Q: What does PBEsol give for tetragonal Li$_{2}$EuGeS$_{4}$ in I$\bar{4}$2m, No. 121 ((100) biaxial strain, ε$_{∥}$ = +1.5%, ε$_{⊥}$ = 0)?
A: The maximum local spin moment is 6.616 Bohr magnetons, the elastic strain energy is 2.497 meV per atom and the mean in-plane normal stress in the tension-positive convention is 1.499 GPa.